CH<sub>3</sub>C(CH)NH<sub>2</sub>* dissociation to CH<sub>3</sub>C(C)NH<sub>2</sub>* + H* at the (0001) surface of cobalt was studied in harmonic transition-state theory on r²SCAN+rVV10//rev-vdW-DF2 (remark: the same calculation in rev-vdW-DF2 missed its lab check on barriers), where its log10 of the forward rate constant in s⁻¹ at 200 °C equals 7.1, its log10 of the forward rate constant in s⁻¹ at 300 °C equals 8.2, its log10 of the forward rate constant in s⁻¹ at 400 °C equals 9.0 and its log10 of the reverse rate coefficient in s⁻¹ per surface site at 300 °C, for unit coverages of the reacting species equals 8.1. the reaction RuCp(CO)* → Ru(Cp)* + CO* on Ru(0001) was studied in harmonic transition-state theory on rev-vdW-DF2 (remark: this method missed its lab check on barriers), where its log10 of the forward rate constant in s⁻¹ at 200 °C equals 10.3, its log10 of the forward rate constant in s⁻¹ at 300 °C equals 10.8, its log10 of the forward rate constant in s⁻¹ at 400 °C equals 11.2 and its log10 of the reverse rate coefficient in s⁻¹ per surface site at 300 °C, for unit coverages of the reacting species equals 9.3. Within harmonic transition-state theory on rev-vdW-DF2, the reaction Si(CH3)3(OH)* → Si(CH3)2(OH)* + CH3* on Mo(110) (remark: this method missed its lab check on barriers; the saddle is mainly another motion than the bond's breaking) is found to have a log10 of the forward rate constant in s⁻¹ at 200 °C of 4.6, a log10 of the forward rate constant in s⁻¹ at 300 °C of 5.7, a log10 of the forward rate constant in s⁻¹ at 400 °C of 6.4, a log10 of the reverse rate coefficient in s⁻¹ per surface site at 300 °C, for unit coverages of the reacting species of -1.6 and a log10 of the reactive sticking coefficient at 300 °C of -2.6. TaF* + H* → Ta* + HF* on TaSi<sub>2</sub> (10-12), Si-terminated surface was studied in harmonic transition-state theory on optB88-vdW//rev-vdW-DF2 (remark: the same calculation in rev-vdW-DF2 missed its lab check on barriers; only an estimate, as no saddle converged), where its log10(k<sub>f</sub>/s⁻¹) at 200 °C, per site at unit coverages equals -14.8, its log10(k<sub>f</sub>/s⁻¹) at 300 °C, per site at unit coverages equals -9.5 and its log10(k<sub>f</sub>/s⁻¹) at 400 °C, per site at unit coverages equals -5.8.